Task: estimate the GGA-PBEsol result for MgCdS2 (P-4m2) (-2.4% biaxial strain in the (001) plane).
Answer: calculated band-gap energy 2.01 eV

Q: What does r²SCAN give for HfW2C3 (P-3m1) (on the lattice of HfNb2C3)?
A: The calculated band-gap energy is 0.00 eV.